crystal; case; method; remark; result
HfFI₃ + HF → HfF₂I₂ + HI (gas-phase protonolysis); -; ωB97X-D3(BJ); -; "ΔS‡(298 K, 1 bar) relative to separated reactants on the singlet surface -130.3 J/(mol K); vibrational zero-point component of Δ‡H on the singlet PES referenced to the separated reactants -7.3 kJ/mol"
gas-phase silylation Cu(P(CH3)3)(acac) + Si2H6 → Cu(P(CH3)3)(SiH3) + SiH3OC(CH3)(CHC(CH3)(O)); acac: acetylacetonate; ωB97X-D3(BJ); -; "ΔS‡(298 K, 1 bar) relative to separated reactants on the singlet surface -191.0 J/(mol K); vibrational zero-point component of Δ‡H on the singlet PES referenced to the separated reactants 6.6 kJ/mol"
SiHCl₃ + CH₃SH → SiHCl₂SCH₃ + HCl (gas-phase protonolysis); -; ωB97X-D3(BJ); -; "ΔS‡(298 K, 1 bar) relative to separated reactants on the singlet surface -161.4 J/(mol K); vibrational zero-point component of Δ‡H on the singlet PES referenced to the separated reactants -1.7 kJ/mol"
the gas-phase addition MoO2Br2 + SiH3N(CH3)2 → MoO(N(CH3)2)(SiH3O)Br2; -; ωB97X-D3(BJ); -; "ΔS‡(298 K, 1 bar) relative to separated reactants on the singlet surface -209.7 J/(mol K); vibrational zero-point component of Δ‡H on the singlet PES referenced to the separated reactants 8.7 kJ/mol"
gas-phase abstraction from SiCl(CH₃)₃ by SiCl₃ to form Si(CH₃)₃ and SiCl₄; -; ωB97X-D3(BJ); -; "entropy of activation at 298 K with respect to the free reactants (doublet channel, 1 bar standard state) -166.1 J/(mol K); ΔZPVE from the separated reactants to the doublet TS 2.8 kJ/mol"
the gas-phase protolysis Pt(acac)2 + H2O2 → Pt(acac)(OOH) + Hacac; Hacac: acetylacetone (enol), acac: acetylacetonate; ωB97X-D3(BJ); -; "ΔS‡(298 K, 1 bar) relative to separated reactants on the singlet surface -153.3 J/(mol K); vibrational zero-point component of Δ‡H on the singlet PES referenced to the separated reactants -4.0 kJ/mol"
protolytic cleavage of a ligand from ScCl₃ by CH₃C(O)OH yielding Sc(CH₃C(O)O)Cl₂ and HCl in the gas phase; -; ωB97X-D3(BJ); -; "ΔS‡(298 K, 1 bar) relative to separated reactants on the singlet surface -166.3 J/(mol K); vibrational zero-point component of Δ‡H on the singlet PES referenced to the separated reactants -10.1 kJ/mol"
gas-phase ligand exchange Hf(N(CH3)2)3Cp + SiH2Cl2 → Hf(N(CH3)2)2CpCl + SiH2ClN(CH3)2; -; ωB97X-D3(BJ); -; "ΔS‡(298 K, 1 bar) relative to separated reactants on the singlet surface -237.9 J/(mol K); vibrational zero-point component of Δ‡H on the singlet PES referenced to the separated reactants 15.7 kJ/mol"
Rh(NH₂)₂F₄ + NH₃ → Rh(NH₂)₃F₃ + HF (gas-phase protonolysis); -; ωB97X-D3(BJ); spin-contaminated; "entropy of activation at 298 K with respect to the free reactants (doublet channel, 1 bar standard state) -160.0 J/(mol K); ΔZPVE from the separated reactants to the doublet TS 4.3 kJ/mol"
gas-phase protonolysis Ir(acac)(cod) + HCOOH → Ir(HCOO)(cod) + Hacac; Hacac: acetylacetone (enol), acac: acetylacetonate, cod: 1,5-cyclooctadiene; ωB97X-D3(BJ); -; "ΔS‡(298 K, 1 bar) relative to separated reactants on the singlet surface -174.2 J/(mol K); vibrational zero-point component of Δ‡H on the singlet PES referenced to the separated reactants -7.5 kJ/mol"
gas-phase silylation Pt(MeCp)(CH3)3 + Si2Cl6 → Pt(SiCl3)(MeCp)(CH3)2 + SiCl3CH3; -; ωB97X-D3(BJ); -; "ΔS‡(298 K, 1 bar) relative to separated reactants on the singlet surface -210.1 J/(mol K); vibrational zero-point component of Δ‡H on the singlet PES referenced to the separated reactants 3.7 kJ/mol"
exchange reaction CoCl₂(g) + SiH₂Cl₂(g) → CoHCl(g) + SiHCl₃(g); -; ωB97X-D3(BJ); -; "activation entropy at 298 K and 1 bar from separated reactants, quartet path -154.2 J/(mol K); ΔZPE‡ (quartet path, from separated reactants) 2.5 kJ/mol"